Simulation summary

vdW-DF run on WTiO5 (I4mm) (remark: doubtful) finished: electron band mass = 0.39 m0
DFT (PBEsol) run on ordered ZnS0.5Se0.5 (P3m1) finished: V/N = 20.7 A^3/atom
DFT (r2SCAN) run on TiZrBa2O6 (Pmm2) finished: electron band mass = 1.88 m0
DFT (r2SCAN) run on GaInNSb (Pmc21) finished: V/N = 21.2 A^3/atom